{"compound": "alluaudite-type AgMn3(H2AsO4)(AsO4)2", "method": "r²SCAN+U", "principal component of the electric field gradient at the silver site [×10²¹ V/m²]": 14.3, "quadrupole asymmetry parameter for silver": 0.19, "principal component of the electric field gradient at the hydrogen site [×10²¹ V/m²]": 1.21, "quadrupole asymmetry parameter for hydrogen": 0.32, "absolute value of the nuclear quadrupole coupling constant of hydrogen [MHz]": 0.083, "highest H NQR frequency [MHz]": 0.069}
{"compound": "KBa2InI6", "space_group": "R3", "method": "r²SCAN+rVV10", "principal component of the electric field gradient at the potassium site [×10²¹ V/m²]": 0.41, "quadrupole asymmetry parameter for potassium": 0.00, "absolute value of the nuclear quadrupole coupling constant of potassium [MHz]": 0.605, "highest K NQR frequency [MHz]": 0.302, "principal component of the electric field gradient at the indium site [×10²¹ V/m²]": 0.78, "quadrupole asymmetry parameter for indium": 0.00}
{"compound": "SrMgSn(PO4)2", "space_group": "#2", "method": "r²SCAN", "principal component of the electric field gradient at the strontium site [×10²¹ V/m²]": 8.56, "quadrupole asymmetry parameter for strontium": 0.82, "absolute value of the nuclear quadrupole coupling constant of strontium [MHz]": 63.2, "highest Sr NQR frequency [MHz]": 9.93, "principal component of the electric field gradient at the magnesium site [×10²¹ V/m²]": 2.17, "quadrupole asymmetry parameter for magnesium": 0.61}
{"compound": "Ba2Mg3Ag2 intermetallic", "space_group": "#12", "method": "r²SCAN", "principal component of the electric field gradient at the barium site [×10²¹ V/m²]": 0.68, "quadrupole asymmetry parameter for barium": 0.21, "absolute value of the nuclear quadrupole coupling constant of barium [MHz]": 3.89, "highest Ba NQR frequency [MHz]": 1.96, "principal component of the electric field gradient at the silver site [×10²¹ V/m²]": 6.40, "quadrupole asymmetry parameter for silver": 0.72}